Relaxed structures from a DFT study of a free-standing (10-10) film of 6 cation layers cut from wurtzite (P63mc) ZnO; 2×1 cell, bare, doped with 1 In for Zn and 1 N for O per 34 Å² cell

They can include metastable forms, forms that only their symmetry keeps from distorting, and reference structures, such as a clean host or a free molecule. Many lattices were held, and may come from another functional. Learned potentials proposed many of the starting structures, and made any amorphous part.

A film (1 In, 1 N, 23 O and 23 Zn atoms), relaxed in r2SCAN+rVV10:
48
Lattice="6.4613 0 0 0 5.2 0 0 0 29.1" pbc="T T F"
O 0.025 1.991 7.008
O 3.255 1.991 7.008
Zn 0.025 0.179 7.347
Zn 3.256 0.179 7.347
Zn 1.64 2.591 7.83
Zn 4.871 2.591 7.829
O 1.64 4.559 7.965
O 4.871 4.559 7.964
O 1.636 1.961 9.781
O 4.867 1.961 9.78
Zn 1.637 0 9.876
Zn 4.868 0 9.874
Zn 0.021 2.571 10.702
Zn 3.252 2.571 10.702
O 0.021 4.55 10.758
O 3.253 4.55 10.758
O 0.011 1.956 12.585
O 3.243 1.956 12.585
Zn 0.012 5.185 12.626
Zn 3.245 5.185 12.626
Zn 1.628 2.578 13.515
Zn 4.858 2.578 13.517
O 1.628 4.554 13.545
O 4.859 4.554 13.55
O 1.616 1.953 15.383
O 4.847 1.952 15.385
Zn 1.618 5.18 15.41
Zn 4.848 5.178 15.417
Zn 0 2.576 16.315
Zn 3.233 2.576 16.315
O 0.005 4.551 16.346
O 3.23 4.551 16.346
O 3.219 1.943 18.175
O 6.458 1.943 18.175
Zn 0.008 5.167 18.215
Zn 3.209 5.167 18.215
Zn 1.608 2.576 19.091
O 4.839 4.536 19.136
Zn 4.839 2.526 19.15
O 1.609 4.55 19.186
O 1.606 1.926 20.989
N 4.836 2.02 21.054
Zn 1.605 5.171 21.112
In 4.835 5.168 21.2
Zn 0.006 2.683 21.712
Zn 3.205 2.683 21.712
O 0.091 4.519 22.092
O 3.119 4.519 22.092

A film (1 In, 1 N, 23 O and 23 Zn atoms), relaxed in r2SCAN+rVV10:
48
Lattice="6.4613 0 0 0 5.2 0 0 0 29.1" pbc="T T F"
O 3.228 1.974 6.994
O 6.458 1.974 6.994
Zn 3.228 0.16 7.324
Zn 6.458 0.16 7.324
Zn 1.612 2.575 7.817
Zn 4.843 2.575 7.817
O 1.612 4.543 7.947
O 4.843 4.543 7.947
O 1.614 1.945 9.767
O 4.845 1.945 9.767
Zn 1.614 5.185 9.857
Zn 4.844 5.185 9.858
Zn 3.229 2.555 10.691
Zn 6.46 2.555 10.69
O 3.229 4.537 10.743
O 6.46 4.537 10.742
O 0.001 1.948 12.573
O 3.231 1.948 12.574
Zn 0.001 5.176 12.611
Zn 3.229 5.176 12.611
Zn 1.616 2.574 13.505
Zn 4.846 2.57 13.504
O 1.615 4.549 13.538
O 4.846 4.546 13.533
O 4.848 1.945 15.373
O 1.617 1.951 15.371
Zn 1.617 5.178 15.408
Zn 4.847 5.17 15.4
Zn -0.001 2.571 16.304
Zn 3.235 2.571 16.304
O 0.002 4.547 16.338
O 3.231 4.547 16.338
O 0.015 1.933 18.161
O 3.225 1.934 18.161
Zn 3.284 5.159 18.209
Zn 6.415 5.159 18.21
Zn 1.62 2.575 19.052
Zn 4.851 2.505 19.167
O 4.849 4.494 19.163
O 1.619 4.566 19.152
N 4.855 1.824 20.993
O 1.624 2.072 21.022
Zn 4.852 5.136 21.144
In 1.621 5.198 21.177
Zn 3.377 2.683 21.709
Zn 6.333 2.681 21.711
O 3.267 4.503 22.105
O 6.437 4.502 22.106

A film (1 In, 1 N, 23 O and 23 Zn atoms), relaxed in r2SCAN+rVV10:
48
Lattice="6.4613 0 0 0 5.2 0 0 0 29.2" pbc="T T F"
O 3.226 1.976 7.029
O 6.457 1.979 7.02
Zn 3.226 0.164 7.365
Zn 6.457 0.166 7.354
Zn 1.609 2.578 7.847
Zn 4.843 2.578 7.846
O 1.608 4.546 7.978
O 4.844 4.546 7.978
O 1.61 1.947 9.797
O 4.847 1.947 9.797
Zn 1.609 5.186 9.888
Zn 4.848 5.186 9.888
Zn 3.229 2.555 10.717
Zn 6.459 2.554 10.727
O 3.228 4.536 10.765
O 6.459 4.536 10.78
O 0.002 1.947 12.611
O 3.232 1.947 12.598
Zn 0.001 5.175 12.647
Zn 3.232 5.178 12.628
Zn 1.621 2.567 13.543
Zn 4.843 2.567 13.543
O 1.623 4.544 13.562
O 4.84 4.544 13.562
O 1.637 1.944 15.404
O 4.834 1.944 15.404
Zn 1.649 5.173 15.417
Zn 4.82 5.173 15.417
O 0.004 4.528 16.316
Zn 0.005 2.51 16.385
Zn 3.235 2.554 16.384
O 3.234 4.543 16.421
O 3.239 1.923 18.255
N 0.009 2.036 18.269
In 0.008 5.153 18.33
Zn 3.238 5.156 18.303
Zn 1.629 2.523 19.186
Zn 4.849 2.523 19.186
O 1.71 4.514 19.347
O 4.766 4.515 19.347
O 1.66 1.929 21.137
O 4.828 1.929 21.137
Zn 1.661 5.176 21.316
Zn 4.823 5.176 21.317
Zn 0.014 2.73 21.675
Zn 3.244 2.769 21.785
O 0.012 4.547 22.018
O 3.242 4.568 22.18

A film (1 In, 1 N, 23 O and 23 Zn atoms), relaxed in r2SCAN+rVV10:
48
Lattice="6.4613 0 0 0 5.2 0 0 0 29.1" pbc="T T F"
O 3.226 1.99 7.009
O 6.454 1.99 7.01
Zn 3.226 0.178 7.348
Zn 6.454 0.178 7.348
Zn 1.609 2.591 7.828
Zn 4.84 2.591 7.833
O 1.609 4.558 7.964
O 4.84 4.558 7.969
O 1.611 1.96 9.779
O 4.841 1.96 9.785
Zn 1.611 0 9.875
Zn 4.841 5.199 9.881
Zn 3.224 2.569 10.705
Zn 6.459 2.569 10.705
O 3.224 4.549 10.761
O 6.458 4.549 10.761
O 0.004 1.956 12.589
O 3.224 1.956 12.589
Zn 0.003 5.183 12.631
Zn 3.224 5.183 12.631
Zn 1.614 2.578 13.53
Zn 4.845 2.579 13.508
O 4.844 4.553 13.545
O 1.613 4.554 13.564
O 4.847 1.949 15.375
O 1.616 1.953 15.403
Zn 1.616 5.175 15.438
Zn 4.847 5.176 15.414
Zn 3.244 2.582 16.306
Zn 6.45 2.582 16.306
O 3.239 4.552 16.354
O 6.454 4.552 16.355
O 3.282 1.93 18.171
O 6.414 1.93 18.171
Zn 3.268 5.128 18.252
Zn 6.428 5.128 18.252
O 1.617 4.592 19.144
Zn 4.848 2.574 19.21
O 4.848 4.537 19.216
In 1.617 2.504 19.313
O 4.849 1.937 21.06
Zn 4.848 5.173 21.217
N 1.618 1.87 21.275
Zn 1.617 5.17 21.497
Zn 0.007 2.687 21.852
Zn 3.23 2.686 21.851
O 3.293 4.519 22.09
O 6.402 4.52 22.091

A film (1 In, 1 N, 23 O and 23 Zn atoms), relaxed in r2SCAN+rVV10:
48
Lattice="6.4613 0 0 0 5.2 0 0 0 29.2" pbc="T T F"
O 0.013 1.976 7.019
O 3.244 1.972 7.037
Zn 0.014 0.161 7.343
Zn 3.245 0.157 7.364
Zn 1.625 2.574 7.851
Zn 4.863 2.574 7.851
O 1.624 4.542 7.973
O 4.865 4.542 7.973
O 1.617 1.944 9.802
O 4.86 1.944 9.803
Zn 1.615 5.184 9.882
Zn 4.864 5.184 9.883
Zn 0.009 2.548 10.739
Zn 3.239 2.552 10.715
O 3.239 4.531 10.744
O 0.009 4.53 10.779
O 0.002 1.933 12.626
O 3.233 1.94 12.597
Zn 3.233 5.17 12.607
Zn 0.003 5.156 12.652
Zn 1.626 2.556 13.543
Zn 4.839 2.557 13.542
O 1.639 4.531 13.542
O 4.828 4.531 13.541
O 1.64 1.927 15.42
O 4.814 1.928 15.421
Zn 1.597 5.142 15.415
Zn 4.859 5.143 15.415
Zn 3.227 2.594 16.327
Zn 6.458 2.6 16.264
N 6.459 4.528 16.32
O 3.228 4.56 16.431
In 6.455 5.162 18.244
O 3.223 1.972 18.265
O 6.454 2.07 18.348
Zn 3.224 5.188 18.257
Zn 1.663 2.628 19.198
Zn 4.784 2.628 19.199
O 1.678 4.605 19.371
O 4.77 4.605 19.371
O 1.621 2.026 21.128
O 4.819 2.026 21.129
Zn 1.634 0.067 21.319
Zn 4.811 0.067 21.319
Zn 6.45 2.842 21.707
Zn 3.22 2.862 21.777
O 6.453 4.652 22.065
O 3.222 4.66 22.181

A film (1 In, 1 N, 23 O and 23 Zn atoms), relaxed in r2SCAN+rVV10:
48
Lattice="6.4613 0 0 0 5.2 0 0 0 29.1" pbc="T T F"
O 3.246 2.009 7.007
O 6.454 2.009 7.006
Zn 3.243 0.198 7.353
Zn 6.458 0.198 7.354
Zn 1.619 2.616 7.793
Zn 4.85 2.615 7.847
O 1.62 4.58 7.949
O 4.85 4.581 7.993
O 1.618 1.978 9.745
O 4.848 1.981 9.806
Zn 1.619 0.022 9.865
Zn 4.85 0.017 9.915
Zn 0.026 2.596 10.678
Zn 3.209 2.596 10.678
O 0.022 4.568 10.763
O 3.216 4.569 10.763
O 0.078 1.954 12.567
O 3.158 1.954 12.567
Zn 3.243 5.148 12.671
Zn 6.456 5.147 12.671
Zn 1.618 2.603 13.606
In 4.849 2.599 13.614
O 1.619 4.566 13.63
N 4.849 4.682 13.644
O 1.619 1.969 15.476
Zn 4.85 5.134 15.533
Zn 1.619 5.174 15.505
O 4.85 1.953 15.611
Zn 0.042 2.599 16.491
Zn 3.196 2.599 16.491
O 0.027 4.568 16.508
O 3.211 4.568 16.509
O 0.016 1.956 18.345
O 3.227 1.956 18.346
Zn 0.013 5.172 18.387
Zn 3.229 5.173 18.386
Zn 1.621 2.609 19.25
Zn 4.852 2.606 19.217
O 1.621 4.568 19.331
O 4.851 4.567 19.307
O 4.854 1.962 21.128
O 1.623 1.962 21.154
Zn 1.621 5.192 21.28
Zn 4.852 5.193 21.258
Zn 0.003 2.78 21.762
Zn 3.243 2.781 21.762
O 0.001 4.594 22.094
O 3.242 4.594 22.093

A film (1 In, 1 N, 23 O and 23 Zn atoms), relaxed in r2SCAN+rVV10:
48
Lattice="6.4613 0 0 0 5.2 0 0 0 29.1" pbc="T T F"
O 0.002 1.976 6.987
O 3.233 1.972 7.013
Zn 0.002 0.165 7.331
Zn 3.233 0.159 7.351
Zn 1.612 2.576 7.82
Zn 4.854 2.576 7.82
O 1.613 4.543 7.96
O 4.854 4.543 7.96
O 1.608 1.946 9.772
O 4.859 1.946 9.772
Zn 1.608 5.186 9.873
Zn 4.858 5.186 9.873
Zn 0.003 2.557 10.712
Zn 3.234 2.56 10.668
O 3.233 4.538 10.738
O 0.003 4.538 10.775
O 3.232 1.943 12.549
O 0.001 1.947 12.603
Zn 3.232 5.174 12.609
Zn 0.001 5.17 12.654
Zn 1.639 2.577 13.487
Zn 4.825 2.577 13.487
O 1.634 4.544 13.547
O 4.83 4.544 13.547
O 1.69 1.922 15.361
O 4.773 1.922 15.361
Zn 1.605 5.113 15.454
Zn 4.858 5.113 15.454
In 0.001 2.573 16.404
Zn 3.231 2.579 16.391
O 3.231 4.539 16.418
N 0.001 4.656 16.44
O 3.231 1.934 18.26
Zn 0 5.096 18.34
Zn 3.231 5.135 18.306
O 0 1.922 18.404
Zn 1.657 2.586 19.243
Zn 4.805 2.586 19.243
O 1.64 4.544 19.307
O 4.821 4.544 19.307
O 1.63 1.936 21.137
O 4.831 1.936 21.137
Zn 1.626 5.162 21.248
Zn 4.835 5.162 21.248
Zn 0 2.746 21.737
Zn 3.231 2.762 21.796
O 0 4.563 22.056
O 3.23 4.576 22.113

A film (1 In, 1 N, 23 O and 23 Zn atoms), relaxed in r2SCAN+rVV10:
48
Lattice="6.4613 0 0 0 5.2 0 0 0 29.1" pbc="T T F"
O 0.017 2.029 6.993
O 3.254 2.026 7.005
Zn 0.018 0.214 7.315
Zn 3.254 0.211 7.328
Zn 1.633 2.625 7.817
Zn 4.868 2.626 7.831
O 1.633 4.593 7.933
O 4.87 4.594 7.949
Zn 1.632 0.027 9.841
O 1.632 1.988 9.768
O 4.871 1.99 9.78
Zn 4.872 0.029 9.862
Zn 0.026 2.588 10.713
Zn 3.246 2.592 10.695
O 0.026 4.571 10.742
O 3.247 4.573 10.722
Zn 3.211 0.009 12.583
O 0.029 1.969 12.598
O 3.241 1.978 12.576
Zn 0.063 5.194 12.607
Zn 4.861 2.573 13.502
O 4.852 4.569 13.48
Zn 1.64 2.585 13.576
O 1.653 4.562 13.558
O 1.664 1.912 15.405
O 4.837 2.032 15.409
Zn 1.591 5.135 15.491
In 4.928 5.131 15.513
Zn 3.194 2.542 16.439
Zn 0.087 2.555 16.457
N 0.112 4.482 16.51
O 3.204 4.523 16.478
O 0.026 1.875 18.319
O 3.25 1.898 18.281
Zn 0.043 5.079 18.361
Zn 3.232 5.115 18.415
Zn 1.63 2.536 19.212
Zn 4.877 2.547 19.187
O 4.856 4.506 19.309
O 1.65 4.493 19.352
O 1.642 1.898 21.122
O 4.863 1.902 21.099
Zn 1.64 5.132 21.294
Zn 4.866 5.134 21.256
Zn 0.018 2.718 21.729
Zn 3.256 2.727 21.741
O 0.014 4.527 22.088
O 3.261 4.534 22.107
